First-principles data

When a Cl atom (bonded to Ta; Cl-Ta 2.25 Å) of intact adsorbed TaCl5 on OH-terminated α-cristobalite SiO₂(101) bearing 4.9 single Si–OH groups per square nanometer (adsorbed at an areal density of 0.61/nm²) is calculated with r2SCAN+rVV10, the height above the adsorbate-free surface's top heavy atom is 4.0 Å.

When a Cl atom (bonded to Ta, and to Hf of the surface; Cl-Ta 2.48 Å, Cl-surface Hf 2.62 Å) of intact adsorbed TaCl5 on hydroxylated monoclinic HfO₂(1̄11) surface (2.3 terminal OH/nm², 2.3 bridging OH/nm²) (adsorbed at an areal density of 0.76/nm²) is calculated with r2SCAN+rVV10 (remark: a bond of the surface opens), the height above the adsorbate-free surface's top heavy atom is 1.0 Å.

When a Cl atom (in Cl5Si2; bonded to Si, and to Al of the surface; Cl-Si 2.39 Å, Cl-surface Al 2.39 Å) of reacted Si2Cl6 (split into Cl5Si2 (on Al and O) and Cl (on Al)) on bare α-Al2O3(0001) (coverage 0.73 per nm²) is calculated with r2SCAN+rVV10 (remark: other products may be lower), the height above the adsorbate-free surface's top heavy atom is 2.2 Å.